Computed values

Formula, Space group, Theory, Remark, Net magnetic moment [μB/atom]
NdIrInAlGa3, Fmmm, GGA-PBEsol, not the ground state, 0.48